DFT (r2SCAN) gives VZn2CdGa3 in C2/m a mean distance from Zn to its 10 nearest neighbours of 2.752 Å and a mean distance from Cd to its 10 nearest neighbours of 2.764 Å.